First-principles data

r2SCAN+rVV10 gives yttrium-doped wurtzite Al0.67Sc0.33N (8.33% of cation sites) ((0001)-oriented film at -3% biaxial strain, single Al28Sc16Y4N48 special quasirandom structure, monodomain) an e33^clamped-ion of -0.69 C m⁻², an internal-relaxation part of the piezoelectric stress coefficient e33 of 2.44 C m⁻² and an elastic constant C33 without internal-strain relaxation of 385 GPa.
r2SCAN+rVV10 gives lanthanum-doped wurtzite Al0.67Sc0.33N (8.33% of cation sites) ((0001)-oriented film at -1% biaxial strain, single Al28Sc16La4N48 special quasirandom structure, monodomain) an e33^clamped-ion of -0.62 C m⁻², an internal-relaxation part of the piezoelectric stress coefficient e33 of 2.79 C m⁻² and an elastic constant C33 without internal-strain relaxation of 358 GPa.
r2SCAN+rVV10 predicts that GaN (wurtzite), Mg content 25% and Ge content 25% of cation sites (zero stress, single Ga24Mg12Ge12N48 SQS, monodomain state) has an e33^clamped-ion of -0.69 C m⁻², an internal-relaxation part of the piezoelectric stress coefficient e33 of 1.64 C m⁻² and an elastic constant C33 without internal-strain relaxation of 423 GPa.
r2SCAN+rVV10 gives polar orthorhombic (Pca21) Hf0.25Zr0.75O2 with uncompensated vacancies on 1.56% of the O sites (stress-free, one quasi-random Zr24Hf8O63 cell, single domain, axis 1 the long one and 3 along the polarization as counted from fluorite) an e33^clamped-ion of 0.65 C m⁻², an internal-relaxation part of the piezoelectric stress coefficient e33 of -2.44 C m⁻² and an elastic constant C33 without internal-strain relaxation of 421 GPa.
r2SCAN+rVV10 gives polar orthorhombic (Pca21) HfO2 with Mn on 3.12% of the cation sites and compensating vacancies on 1.56% of the O sites (stress-free, one quasi-random Hf31MnO63 cell, single domain, axis 1 the long one and 3 along the polarization as counted from fluorite) an e33^clamped-ion of 0.59 C m⁻², an internal-relaxation part of the piezoelectric stress coefficient e33 of -1.86 C m⁻² and an elastic constant C33 without internal-strain relaxation of 445 GPa.
r2SCAN+rVV10 predicts that GaN (wurtzite), Zn content 12.5% and W content 4.17% of cation sites (zero stress, single Ga40Zn6W2N48 SQS, monodomain state) has an e33^clamped-ion of -0.89 C m⁻², an internal-relaxation part of the piezoelectric stress coefficient e33 of 1.68 C m⁻² and an elastic constant C33 without internal-strain relaxation of 442 GPa.
r2SCAN+rVV10 gives wurtzite Al0.75Sc0.25N:Zr with 6.25% cation-site substitution and 2.08% of cation sites vacant for charge compensation ((0001)-oriented film at +2% biaxial strain, single Al32Sc12Zr3N48 special quasirandom structure, monodomain) (remark: functionals disagree widely) an e33^clamped-ion of -0.28 C m⁻² and an internal-relaxation part of the piezoelectric stress coefficient e33 of 3.56 C m⁻².
r2SCAN+rVV10 predicts that AlN (wurtzite), Be content 8.33% and Hf content 8.33% of cation sites (zero stress, single Al40Be4Hf4N48 SQS, monodomain state) has an e33^clamped-ion of -0.47 C m⁻², an internal-relaxation part of the piezoelectric stress coefficient e33 of 2.26 C m⁻² and an elastic constant C33 without internal-strain relaxation of 446 GPa.
r2SCAN+rVV10 predicts that Sc-doped wurtzite GaN with Sc on 25% of cation sites, filling adjacent (0001) planes one after another (relaxed lattice, Ga36Sc12N48 simulation cell, single ferroelectric domain) has an e33^clamped-ion of -0.95 C m⁻², an internal-relaxation part of the piezoelectric stress coefficient e33 of 1.77 C m⁻² and an elastic constant C33 without internal-strain relaxation of 389 GPa.
r2SCAN+rVV10 gives wurtzite AlN:Si with 6.25% cation-site substitution and 2.08% of cation sites vacant for charge compensation ((0001)-oriented film at +1% biaxial strain, single Al44Si3N48 special quasirandom structure, monodomain) an e33^clamped-ion of -0.38 C m⁻², an internal-relaxation part of the piezoelectric stress coefficient e33 of 2.08 C m⁻² and an elastic constant C33 without internal-strain relaxation of 461 GPa.
r2SCAN+rVV10 predicts that polar orthorhombic Hf0.5Zr0.5O2 (space group 29) with cation-site Sb at 18.8% and compensating O vacancies on 4.69% of the O sublattice (fully relaxed, one Hf13Zr13Sb6O61 special quasirandom structure (SQS), single-domain, x_1 along the long axis and x_3 along P, with P referenced to fluorite) has an e33^clamped-ion of 0.65 C m⁻², an internal-relaxation part of the piezoelectric stress coefficient e33 of -1.64 C m⁻² and an elastic constant C33 without internal-strain relaxation of 390 GPa.
r2SCAN+rVV10 predicts that polar orthorhombic (Pca21) ZrO2 with Gd on 6.25% of the cation sites, Ga on 6.25% of the cation sites and compensating vacancies on 3.12% of the O sites (stress-free, one quasi-random Zr28Gd2Ga2O62 cell, single domain, axis 1 the long one and 3 along the polarization as counted from fluorite) (remark: functionals disagree widely) has an e33^clamped-ion of 0.54 C m⁻² and an internal-relaxation part of the piezoelectric stress coefficient e33 of -1.53 C m⁻².
r2SCAN+rVV10 predicts that polar orthorhombic Hf0.5Zr0.5O2 (space group 29) with cation-site Ga at 6.25% and compensating O vacancies on 1.56% of the O sublattice ((001)-oriented film, ε = -3% (biaxial), one Hf15Zr15Ga2O63 special quasirandom structure, monodomain, x1 along the long cell axis, x3 along P referenced to fluorite) (remark: functionals disagree widely) has an e33^clamped-ion of 0.64 C m⁻² and an internal-relaxation part of the piezoelectric stress coefficient e33 of -0.67 C m⁻².
r2SCAN+rVV10 gives AlN (wurtzite), Li content 16.7% and Ta content 16.7% of cation sites (zero stress, single Al32Li8Ta8N48 SQS, monodomain state) (remark: functionals disagree widely) an e33^clamped-ion of -0.31 C m⁻² and an internal-relaxation part of the piezoelectric stress coefficient e33 of 3.77 C m⁻².
r2SCAN+rVV10 gives polar orthorhombic ZrO2 (space group 29) with cation-site Yb at 18.8% and compensating O vacancies on 4.69% of the O sublattice (fully relaxed, one Zr26Yb6O61 special quasirandom structure (SQS), single-domain, x_1 along the long axis and x_3 along P, with P referenced to fluorite) (remark: the polar phase is strongly distorted; functionals disagree widely) an e33^clamped-ion of 0.40 C m⁻² and an internal-relaxation part of the piezoelectric stress coefficient e33 of -0.49 C m⁻².
r2SCAN+rVV10 gives Hf0.5Zr0.5O2 (Pca2₁) ((011)-oriented film, ε = -1% (biaxial), one Hf16Zr16O64 special quasirandom structure, monodomain, x1 along the long cell axis, x3 along P referenced to fluorite) an e33^clamped-ion of 0.65 C m⁻², an internal-relaxation part of the piezoelectric stress coefficient e33 of -2.17 C m⁻² and an elastic constant C33 without internal-strain relaxation of 450 GPa.
r2SCAN+rVV10 predicts that Ge-doped polar orthorhombic (Pca2_1) Hf0.5Zr0.5O2 with Ge on 3.12% of the cation sites and uncompensated vacancies on 1.56% of the O sites (fully relaxed, one Zr16Hf15GeO63 special quasirandom structure (SQS), single-domain, x_1 along the long axis and x_3 along P, with P referenced to fluorite) has an e33^clamped-ion of 0.63 C m⁻², an internal-relaxation part of the piezoelectric stress coefficient e33 of -2.25 C m⁻² and an elastic constant C33 without internal-strain relaxation of 427 GPa.
r2SCAN+rVV10 gives polar orthorhombic (Pca21) Hf0.5Zr0.5O2 with Ba on 6.25% of the cation sites and Ta on 12.5% of the cation sites (fully relaxed, one Hf13Zr13Ta4Ba2O64 special quasirandom structure (SQS), single-domain, x_1 along the long axis and x_3 along P, with P referenced to fluorite) an e33^clamped-ion of 0.62 C m⁻², an internal-relaxation part of the piezoelectric stress coefficient e33 of -2.11 C m⁻² and an elastic constant C33 without internal-strain relaxation of 419 GPa.
r2SCAN+rVV10 predicts that polar orthorhombic (Pca21) Hf0.5Zr0.5O2 with Al on 6.25% of the cation sites and W on 3.12% of the cation sites (fully relaxed, one Zr15Hf14Al2WO64 special quasirandom structure (SQS), single-domain, x_1 along the long axis and x_3 along P, with P referenced to fluorite) has an e33^clamped-ion of 0.60 C m⁻², an internal-relaxation part of the piezoelectric stress coefficient e33 of -2.55 C m⁻² and an elastic constant C33 without internal-strain relaxation of 448 GPa.
r2SCAN+rVV10 gives polar orthorhombic ZrO2 (space group 29) with cation-site Ca at 3.12% and compensating O vacancies on 1.56% of the O sublattice ((001)-oriented film, ε = -2% (biaxial), one Zr31CaO63 special quasirandom structure, monodomain, x1 along the long cell axis, x3 along P referenced to fluorite) (remark: functionals disagree widely) an e33^clamped-ion of 0.65 C m⁻² and an internal-relaxation part of the piezoelectric stress coefficient e33 of -1.53 C m⁻².
r2SCAN+rVV10 gives Pca2₁ ZrO2 with 12.5% Ti on the cation sites ((001)-oriented film, ε = +2% (biaxial), one Zr28Ti4O64 special quasirandom structure, monodomain, x1 along the long cell axis, x3 along P referenced to fluorite) (remark: the polar phase is strongly distorted) an e33^clamped-ion of 0.53 C m⁻², an internal-relaxation part of the piezoelectric stress coefficient e33 of -4.27 C m⁻² and an elastic constant C33 without internal-strain relaxation of 417 GPa.
r2SCAN+rVV10 predicts that polar orthorhombic (Pca21) ZrO2 with La on 6.25% of the cation sites and Nb on 6.25% of the cation sites ((001)-oriented film, ε = 0% (biaxial), one Zr28La2Nb2O64 special quasirandom structure, monodomain, x1 along the long cell axis, x3 along P referenced to fluorite) has an e33^clamped-ion of 0.66 C m⁻², an internal-relaxation part of the piezoelectric stress coefficient e33 of -2.64 C m⁻² and an elastic constant C33 without internal-strain relaxation of 416 GPa.
r2SCAN+rVV10 gives wz-Al0.67Sc0.33N containing substitutional C and O at anion-site fractions of 2.08% and 2.08%, respectively (zero stress, single Al32Sc16CN46O SQS, monodomain state) an e33^clamped-ion of -0.50 C m⁻², an internal-relaxation part of the piezoelectric stress coefficient e33 of 3.03 C m⁻² and an elastic constant C33 without internal-strain relaxation of 361 GPa.
r2SCAN+rVV10 gives gadolinium-doped wurtzite Al0.75Sc0.25N (4.17% of cation sites) (zero stress, single Al34Sc12Gd2N48 SQS, monodomain state) an e33^clamped-ion of -0.52 C m⁻², an internal-relaxation part of the piezoelectric stress coefficient e33 of 2.70 C m⁻² and an elastic constant C33 without internal-strain relaxation of 378 GPa.
r2SCAN+rVV10 predicts that indium-doped wurtzite GaN (8.33% of cation sites) ((0001)-oriented film at +2% biaxial strain, single Ga44In4N48 special quasirandom structure, monodomain) has an e33^clamped-ion of -0.79 C m⁻², an internal-relaxation part of the piezoelectric stress coefficient e33 of 1.88 C m⁻² and an elastic constant C33 without internal-strain relaxation of 418 GPa.
r2SCAN+rVV10 predicts that cadmium-doped wurtzite ZnO (25% of cation sites) ((0001)-oriented film at +3% biaxial strain, single Zn36Cd12O48 special quasirandom structure, monodomain) has an e33^clamped-ion of -0.53 C m⁻², an internal-relaxation part of the piezoelectric stress coefficient e33 of 2.56 C m⁻² and an elastic constant C33 without internal-strain relaxation of 241 GPa.
r2SCAN+rVV10 predicts that scandium-doped wurtzite AlN (12.5% of cation sites) (zero stress, single Al42Sc6N48 SQS, monodomain state) has an e33^clamped-ion of -0.48 C m⁻², an internal-relaxation part of the piezoelectric stress coefficient e33 of 2.32 C m⁻² and an elastic constant C33 without internal-strain relaxation of 428 GPa.
r2SCAN+rVV10 predicts that polar orthorhombic (Pca2_1) HfO2, Gd on 3.12% of cation sites, Sc on 3.12% of cation sites, compensating O vacancies on 1.56% of O sites (fully relaxed, one Hf30GdScO63 special quasirandom structure (SQS), single-domain, x_1 along the long axis and x_3 along P, with P referenced to fluorite) has an e33^clamped-ion of 0.59 C m⁻², an internal-relaxation part of the piezoelectric stress coefficient e33 of -1.88 C m⁻² and an elastic constant C33 without internal-strain relaxation of 446 GPa.
r2SCAN+rVV10 predicts that polar orthorhombic (Pca21) HfO2 with La on 6.25% of the cation sites and Ta on 6.25% of the cation sites ((001)-oriented film, ε = +2% (biaxial), one Hf28La2Ta2O64 special quasirandom structure, monodomain, x1 along the long cell axis, x3 along P referenced to fluorite) has an e33^clamped-ion of 0.57 C m⁻², an internal-relaxation part of the piezoelectric stress coefficient e33 of -2.92 C m⁻² and an elastic constant C33 without internal-strain relaxation of 426 GPa.
r2SCAN+rVV10 gives GaN (wurtzite), Ca content 16.7% and Ti content 16.7% of cation sites (zero stress, single Ga32Ca8Ti8N48 SQS, monodomain state) an e33^clamped-ion of -0.89 C m⁻², an internal-relaxation part of the piezoelectric stress coefficient e33 of 2.05 C m⁻² and an elastic constant C33 without internal-strain relaxation of 363 GPa.
r2SCAN+rVV10 gives wurtzite GaN with Sr on 8.33% of the cation sites and Si on 8.33% of the cation sites (stress-free, one quasi-random Ga40Sr4Si4N48 cell, single domain) an e33^clamped-ion of -0.82 C m⁻², an internal-relaxation part of the piezoelectric stress coefficient e33 of 1.82 C m⁻² and an elastic constant C33 without internal-strain relaxation of 425 GPa.
r2SCAN+rVV10 gives Pca2₁ Hf0.5Zr0.5O2 with 6.25% Ce on the cation sites ((001)-oriented film, ε = -1% (biaxial), one Hf15Zr15Ce2O64 special quasirandom structure, monodomain, x1 along the long cell axis, x3 along P referenced to fluorite) an e33^clamped-ion of 0.66 C m⁻², an internal-relaxation part of the piezoelectric stress coefficient e33 of -1.96 C m⁻² and an elastic constant C33 without internal-strain relaxation of 439 GPa.